Simulation summary

| formula | case | theory | remark | q<sub>stable</sub> at E<sub>F</sub> = E<sub>VBM</sub> of orthorhombic Hf<sub>0.5</sub>Zr<sub>0.5</sub>O<sub>2</sub> [e] | stable charge state with the Fermi level at the CBM of orthorhombic Hf<sub>0.5</sub>Zr<sub>0.5</sub>O<sub>2</sub> [e] |
|---|---|---|---|---|---|
| interstitial O near the interface of orthorhombic Hf0.5Zr0.5O2(100) on amorphous Al2O3 | 4.4 Å into the amorphous Al2O3 from interface 1, bonded to 3 Al at charge 0, bonded to 3 Al at charge -2 | r²SCAN | one site in one model; shallow levels aren't counted; the defect moves or rebonds away from this site; its depth differs with its charge | 0.00 | -2 |
| interstitial H near the orthorhombic Hf<sub>0.5</sub>Zr<sub>0.5</sub>O<sub>2</sub>(100)/amorphous SiO<sub>2</sub> interface | 1.8 Å inside a-SiO<sub>2</sub> from interface 1, coordinated by 1 O (q = +1) or 1 Si (q = -1) | r²SCAN | one site in one model; shallow levels aren't counted | 1 | -1 |